DFT results

NiWO4(001) (space group No. 14), d_slab = 5.0 Å; HSE06; net magnetic moment μ 0.3 μB per atom
MnGa3 (space group P42/mnm), (100) surface, 6.2 Å film; HSE06; net magnetic moment μ 0.8 μB per atom
VSe2 (space group No. 64), freestanding sheet, layer number N = 1; rVV10; net magnetic moment μ 0.3 μB per atom
Fe5Co3PtNi (space group P4mm), (110) surface, 3.8 Å film; HSE06; net magnetic moment μ 2.3 μB per atom
RhPd4Ni4 (space group I4/mmm); optPBE-vdW; net magnetic moment μ 0.6 μB per atom
RuCoCuAl(110) (space group No. 216), d_slab = 6.1 Å; HSE06 (remark: doubtful: the cell's symmetry or starting geometry may have kept it from a lower structure); net magnetic moment μ 0.7 μB per atom
Cr2Rh3 (space group I4/mmm), (101) surface, 7.8 Å film; PBEsol (remark: doubtful); net magnetic moment μ 0.2 μB per atom
Fe2CoB2(101) (space group No. 127), d_slab = 6.3 Å; r2SCAN; net magnetic moment μ 1.3 μB per atom